When P substituting for S (next to 3 Pt) in Sn2PtS2Se4 [P3m1] (1 in 8) is calculated with r2SCAN+rVV10, the computed energy of the lowest unoccupied state relative to the highest occupied state is 0.000 eV.

When AgSn4Sb5 [I4/mmm] is calculated with HSE06, the N(E) within ~0.2 eV of E_F is 0.439 states/eV per atom.

When Ga substituting for Zn in Ba2CuZnO4 [P4/mmm] (1 in 4) is calculated with PBEsol, the substitutional energy is 0.37 eV.

We ran PET-MAD-S 1.6 (machine-learned potential) on the (001) surface of Sr2SiF8 [C2/m] (13.1 Å film) and found that its specific surface energy is 0.62 J m-2.

When zirconium monogermanide [C2/c] is calculated with LDA, the computed band gap E_g is 0.00 eV. In the lab, ZrGe (Pnma) shows a band gap of 0 eV (metallic, no gap).

When molybdenum replacing rhodium in La2IrRhP2O2 [P-4m2] (sublattice concentration 1/4) is calculated with r2SCAN+rVV10, the N(E) within ~0.4 eV of E_F is 0.248 states/eV per atom.

We ran PBEsol on a neutral scandium monovacancy (site 2 of 3) in Sc3InGaN5 (scandium indium gallium nitride) [R3m] (40-atom host supercell, chemical potentials taken from the elemental phases) and found that its E_form is 9.75 eV.

We ran HSE12 on lanthanum replacing scandium in Sc2Pd5Al intermetallic [Pbam] (sublattice concentration 1/8) and found that its N(E) within ~0.4 eV of E_F is 0.360 states/eV per atom.